Crystal	Space group	Case	Functional	Remark	Result
magnesium vanadium germanide (MgVGe)	P4/nmm, No. 129	-	PBEsol+DMFT	-	largest lasting moment of a d shell in the paramagnet 0.329 μB; largest instantaneous moment of a d shell 1.930 μB; mass enhancement of the quasiparticles 1.379
scandium cobalt boride (ScCo3B2)	P6/mmm, No. 191	-	PBEsol+DMFT	-	largest lasting moment of a d shell in the paramagnet 0.112 μB; largest instantaneous moment of a d shell 1.409 μB; mass enhancement of the quasiparticles 1.302
intermetallic CoAu2CuSn2	Immm, No. 71	-1.5% uniaxial strain along [100]	PBEsol+DMFT	not the ground state	largest lasting moment of a d shell in the paramagnet 0.557 μB; largest instantaneous moment of a d shell 1.475 μB; mass enhancement of the quasiparticles 1.626
intermetallic Mg2AuRh	Fm-3m, No. 225	-	PBEsol+DMFT	-	largest lasting moment of a d shell in the paramagnet 0.083 μB; largest instantaneous moment of a d shell 0.950 μB; mass enhancement of the quasiparticles 1.085
intermetallic MnCo4Cd2In	Pmmm, No. 47	-	PBEsol+DMFT	-	largest lasting moment of a d shell in the paramagnet 3.357 μB; largest instantaneous moment of a d shell 3.553 μB
intermetallic RuZn3	Pmmm, No. 47	-	PBEsol+DMFT	-	largest lasting moment of a d shell in the paramagnet 0.318 μB; largest instantaneous moment of a d shell 1.424 μB; mass enhancement of the quasiparticles 1.345
manganese nitride (Mn2N)	P63/mmc, No. 194	-	PBEsol+DMFT	-	largest lasting moment of a d shell in the paramagnet 0.391 μB; largest instantaneous moment of a d shell 2.033 μB; mass enhancement of the quasiparticles 1.525
ordered MoGe0.5Si1.5	P4/mmm, No. 123	-	PBEsol+DMFT	-	largest lasting moment of a d shell in the paramagnet 0.073 μB; largest instantaneous moment of a d shell 1.682 μB; mass enhancement of the quasiparticles 1.059
tungsten hafnium molybdenum sulfide (W2HfMoS8)	P3m1, No. 156	-	PBEsol+DMFT	-	largest lasting moment of a d shell in the paramagnet 0.043 μB; largest instantaneous moment of a d shell 1.736 μB; mass enhancement of the quasiparticles 1.002
vanadium zirconium selenide (VZr2Se6)	P-31m, No. 162	-	PBEsol+DMFT	-	largest lasting moment of a d shell in the paramagnet 1.307 μB; largest instantaneous moment of a d shell 2.080 μB; mass enhancement of the quasiparticles 2.075
Cr2Ni5Pt	I4/mmm	-	PBEsol+DMFT	-	largest lasting moment of a d shell in the paramagnet 3.029 μB; largest instantaneous moment of a d shell 3.424 μB
molybdenum iridium silicide (Mo2IrSi3)	P4/mmm, No. 123	+1% biaxial strain in the (110) plane	PBEsol+DMFT	-	largest lasting moment of a d shell in the paramagnet 0.168 μB; largest instantaneous moment of a d shell 1.731 μB; mass enhancement of the quasiparticles 1.107
lanthanum ruthenium antimonide (LaRu2Sb2)	I4/mmm, No. 139	-	PBEsol+DMFT	-	largest lasting moment of a d shell in the paramagnet 0.058 μB; largest instantaneous moment of a d shell 1.443 μB; mass enhancement of the quasiparticles 1.107
wolframite-type NbScO4	P2/c, No. 13	-	PBEsol+DMFT	-	largest lasting moment of a d shell in the paramagnet 0.043 μB; largest instantaneous moment of a d shell 1.352 μB
intermetallic TiNbGaAl	Pmmm, No. 47	-	PBEsol+DMFT	-	largest lasting moment of a d shell in the paramagnet 0.143 μB; largest instantaneous moment of a d shell 1.712 μB; mass enhancement of the quasiparticles 1.152
intermetallic FePdCu2	P4mm, No. 99	-	PBEsol+DMFT	-	largest lasting moment of a d shell in the paramagnet 2.607 μB; largest instantaneous moment of a d shell 2.786 μB
intermetallic La3FeIn	P4mm, No. 99	-	PBEsol+DMFT	-	largest lasting moment of a d shell in the paramagnet 0.145 μB; largest instantaneous moment of a d shell 1.676 μB; mass enhancement of the quasiparticles 1.077
ZnRhIn2	P4/mmm	-	PBEsol+DMFT	-	largest lasting moment of a d shell in the paramagnet 0.049 μB; largest instantaneous moment of a d shell 1.115 μB; mass enhancement of the quasiparticles 1.055
lanthanum ruthenium iridium boride (LaRuIrB2)	I-4m2, No. 119	on the lattice of LaRuCoB2	PBEsol+DMFT	-	largest lasting moment of a d shell in the paramagnet 0.074 μB; largest instantaneous moment of a d shell 1.481 μB; mass enhancement of the quasiparticles 1.043
VNb4CN4	P-6m2, No. 187	-	PBEsol+DMFT	-	largest lasting moment of a d shell in the paramagnet 0.091 μB; largest instantaneous moment of a d shell 1.694 μB; mass enhancement of the quasiparticles 1.104
TiIrCoAl	F-43m	at 16 GPa	PBEsol+DMFT	-	largest lasting moment of a d shell in the paramagnet 0.613 μB; largest instantaneous moment of a d shell 1.547 μB; mass enhancement of the quasiparticles 1.968
intermetallic SrIrNiZn	R3m, No. 160	-	PBEsol+DMFT	-	largest lasting moment of a d shell in the paramagnet 0.115 μB; largest instantaneous moment of a d shell 0.988 μB; mass enhancement of the quasiparticles 1.263
Ca2VO3	Immm	-	PBEsol+DMFT	-	largest lasting moment of a d shell in the paramagnet 2.929 μB; largest instantaneous moment of a d shell 3.000 μB
intermetallic LaFeCo2	C2/m, No. 12	-	PBEsol+DMFT	-	largest lasting moment of a d shell in the paramagnet 1.915 μB; largest instantaneous moment of a d shell 2.417 μB
hexagonal PdTe	-	-1.5% uniaxial strain along [0001]	PBEsol+DMFT	-	largest lasting moment of a d shell in the paramagnet 0.031 μB; largest instantaneous moment of a d shell 0.744 μB; mass enhancement of the quasiparticles 1.030
NiIn2	Fm-3m	-	PBEsol+DMFT	-	largest lasting moment of a d shell in the paramagnet 0.041 μB; largest instantaneous moment of a d shell 0.942 μB; mass enhancement of the quasiparticles 1.139
barium copper oxide (Ba2CuO3)	Immm, No. 71	+0.75% biaxial strain in the (001) plane	PBEsol+DMFT	-	largest lasting moment of a d shell in the paramagnet 0.049 μB; largest instantaneous moment of a d shell 0.684 μB; mass enhancement of the quasiparticles 1.184
β-Co2As2O7	C2/m	at 10 GPa	PBEsol+DMFT	-	largest lasting moment of a d shell in the paramagnet 2.878 μB; largest instantaneous moment of a d shell 2.901 μB
Mn2LaGe2N	Cmmm, No. 65	+2% biaxial strain in the (001) plane, other dimensions held	PBEsol+DMFT	-	largest lasting moment of a d shell in the paramagnet 2.650 μB; largest instantaneous moment of a d shell 3.023 μB
intermetallic LaRuSn	P4/nmm, No. 129	-	PBEsol+DMFT	-	largest lasting moment of a d shell in the paramagnet 0.096 μB; largest instantaneous moment of a d shell 1.488 μB; mass enhancement of the quasiparticles 1.074
zirconium molybdenum carbide (Zr2Mo2C3)	R-3m, No. 166	-	PBEsol+DMFT	-	largest lasting moment of a d shell in the paramagnet 0.081 μB; largest instantaneous moment of a d shell 1.755 μB; mass enhancement of the quasiparticles 1.062
intermetallic Co2Pt8ZnCd	I4/mmm, No. 139	at 15 GPa	PBEsol+DMFT	-	largest lasting moment of a d shell in the paramagnet 1.463 μB; largest instantaneous moment of a d shell 1.879 μB; mass enhancement of the quasiparticles 2.536